DFT results

With HSEsol, we obtain for orthorhombic VW3 in Immm, #71 a volume of 14.8 Å³/atom.
With PET-OMat-S (machine-learned potential), we obtain for Y2ZnSi in C2/m a volume of 22.0 Å³/atom.